Simulation summary

DFT-PBEsol run on CdCoF4 in Cmmm, ferromagnetic (110) sheets with alternating magnetization finished: net magnetic moment μ = 0.00 μ_B/atom
DFT (r2SCAN) run on Fe2Al2As2O9 in Pbam finished: largest on-site spin moment = 4.130 Bohr magnetons
HSE06@PBE run on HfSSe in P-3m1 finished: calculated lowest direct bandgap = 2.485 eV
LDA (VWN) run on YAlN2 in P4/mmm (remark: doubtful) finished: CBM effective mass = 0.10 m_0